Simulation summary

Task: estimate the DFT-r2SCAN result for TlCu<sub>2</sub>InCl<sub>6</sub> (R-3, #148) (uniaxially strained by -1.5% along [11-20]).
Answer: calculated electronic band gap 1.54 eV